Computed values

PBEsol gives Cd2MgS2Se [Imm2] a hole effective mass mh* harmonically averaged over directions of 0.380 m_0.